We ran BEEF-vdW on rescaled rev-vdW-DF2 geometries on a layer of O adatoms on Ru(10-10) (oxygen coverage 14.4 nm⁻²) (remark: the same calculation in rev-vdW-DF2 missed its lab check on pure metals; metastable, as a structure with a displaced host atom lies lower) and found that its mean E_ads per O from H2O(g) with release of H2(g), negative for exothermic adsorption is 0.47 eV.